Calculated properties

With PBEsol, we obtain for the (100) surface of GaAl4P5 [Imm2] (5.8 Å film) a mean distance to the nearest neighbour of 2.340 Å, a distance between the film's outermost nuclei of 4.272 Å and a shortest distance between two atoms of 2.317 Å. Calculations on a (111) film of Al (about 12 Å thick, with Sb for the outermost Al) with PBE yield a work function of 4.09 eV. Calculations on a neutral O vacancy (1-fold site) in MgV2O6 [Amm2] (36-atom cell) with PBEsol yield a net spin moment of the cell of 1.911 μB. Calculations on a sheet of HfTiGe2Te8 [Cm] (1 layer) with optB88-vdW (remark: doubtful: it includes the strain energy of another functional's geometry) yield a formation energy of -0.32 eV per atom.